{"formula": "monoclinic NaMg₄LaSb₄", "sg": "P2/m", "xc": "HSE06@PBE", "computed energy band gap [eV]": 0.93}
{"formula": "monoclinic Ag₄PdAuSn₂", "sg": "Pm", "xc": "DFT (PBE)", "computed energy band gap [eV]": 0.00}
{"formula": "tin disulfide", "case": "freestanding sheet, under an in-plane biaxial strain of +2%", "xc": "TPSS", "computed energy band gap [eV]": 1.72}
{"formula": "trigonal ZrPtS₂Se₂", "sg": "P3m1", "xc": "HSE06@PBE", "computed energy band gap [eV]": 0.87}